Mg2SrAs2 (space group P-3m1, no. 164) was studied in PBEsol, where its directionally averaged hole effective mass (harmonic mean) equals 0.237 m_e.

Al3PAs2 (space group I-4m2) was studied in PBE (remark: doubtful), where its electron effective mass equals 0.33 m_e.

W2Mo2Se7Te (space group Cm) was studied in r²SCAN+rVV10, where its formation energy per atom equals -0.62 eV atom⁻¹.

Within GW (G0W0 from PBEsol), Ti3HfO8 (space group C222, no. 21) (+3% equibiaxial strain in (100)) is found to have a calculated energy gap of 3.90 eV.

Ga2In4P3As3 (space group Cm, no. 8) was studied in PET-OMAD-S (machine-learned potential), where its V/N equals 24.9 Å³ per atom.

Within LDA, a 2D sheet of PbSnSeTe (remark: doubtful) is found to have an E_vac − E_CBM of 3.66 eV.

W2MoO9 (space group Cmmm) (-2% uniaxial strain along [010]) was studied in PBEsol, where its V/N equals 14.8 Å³ per atom.

Sn4Ni8La3 (space group P63mc, no. 186) was studied in PBE, where its V/N equals 18.2 Å³ per atom.

Within PW91, AgAuNiPd (space group Cm, no. 8) is found to have a density of states N(E) averaged over approximately EF ± 0.2 eV of 0.990 states/eV per atom, an average band velocity magnitude at EF of 2.746 10⁵ m/s, a spin polarisation in the vicinity of the Fermi level of -59.57 % and a largest local magnetic moment (spin contribution) of 0.462 μB.

Within PET-OMAD-S (machine-learned potential), Hf2S3Se (space group P3m1, no. 156) (remark: doubtful: it includes the strain energy of another functional's geometry) is found to have a formation energy per atom of -1.53 eV atom⁻¹.

MoW3O12 (space group I4mm, no. 107) (uniaxial [110] strain of -2.4%, laterally clamped) was studied in HSE06@PBE, where its calculated minimum direct band gap equals 1.999 eV.

WSnO5 (space group I4mm, no. 107) was studied in WC (remark: doubtful: it includes the strain energy of another functional's geometry), where its formation energy per atom equals -1.75 eV atom⁻¹.